Simulation summary

| Formula | Space group | Case | Method | Remark | Result |
|---|---|---|---|---|---|
| gas-phase reaction IrI3 + H2 → IrHI2 + HI | - | - | ωB97M(2)//PBE0-D3(BJ) | not checked against measurements; a ground state's spin is unsure | reaction enthalpy at 298 K 34.5 kJ/mol |
| indium gallium zinc oxide (InGaZnO4) | P2/m, monoclinic | vacancy–gallium defect pair (Va_O–Ga_Zn), cation-ordered structure, O site coordinated by 2 Ga + 2 Zn, average distance 1.99 Å, total magnetic moment 1 μB for q = +2 and 0 μB for q = +1, metastable configuration for q = +2 | DD-r2SCAN | one charge is never the lowest (negative U); the pair isn't bound at some charges; such values missed their lab check | emission width at 0 K (electron capture at charge +2) 0.40 eV; emission width at 0 K (hole capture at charge +1) 0.47 eV |